Simulation summary

Ir(CH2CHCH2)2(CH2CCH2)_ads on iridium (211) by rev-vdW-DF2 => net adsorbate charge (Bader partitioning of the electron density) -0.40 e, ΔΦ_ads at an area of 1.82 nm² per adsorbate -0.74 eV, highest adsorbate normal-mode frequency (harmonic approximation) 3016 cm-1